| compound | space group | theory | remark | total-energy difference E − E_P213 [meV per atom] |
|---|---|---|---|---|
| CO | Fm-3m, cubic | r2SCAN50 | doubtful: it includes the strain energy of another functional's geometry | 3568 |
| FeSi | F-43m, cubic | MACE-MPA-0 (machine-learned potential) | - | 1171 |